formula, symmetry, functional, volume [Å3/atom]
Er4RuHg, F-43m, r²SCAN+rVV10, 24
Cu₁₅Au₄Ge, P4/mmm, r²SCAN, 13